compound	space group	case	theory	average volume per atom [A^3/atom]
ordered Zn₀.₅Cd₀.₅Te	P3m1, no. 156	1 + 1 superlattice	Stillinger-Weber (force field)	31.0
W3Mo	P2/m	-	DFT-r2SCAN	15.8
Ga₃SbPAs	Pm, no. 6	2 + 2 superlattice	DFT-PBE	25.2
ordered MoS₀.₅Se₁.₅	P3m1, no. 156	-	DFT (LDA)	18.8
CuPt-ordered In₀.₅Ga₀.₅Sb	R3m, no. 160	-	PET-OMAD-S (machine-learned potential)	31.6
Mn3Cu3Sn2	P-3m1	2 + 2 superlattice	MACE-MPA-0 (machine-learned potential)	14.6
ordered AgTa₀.₅Nb₀.₅O₃	R3̄, no. 148	1 + 1 superlattice	DFT-PBEsol	11.9
HfTiPdZn	P4mm	1 + 1 superlattice	DFT-PBEsol	16.3
L21 Co₂MnTi	-	-	DFT-PBE	12.4
ordered Ge₀.₅Sn₀.₅S₀.₅Se₀.₅	P4/mmm, no. 123	-	DFT-PBE	24.2
SnPbSeS	P4/mmm, no. 123	-	DFT-r2SCAN	27.0
ordered Zr₀.₅Ti₀.₅Si	Pmn2₁, no. 31	-	vdW-DF-cx	16.2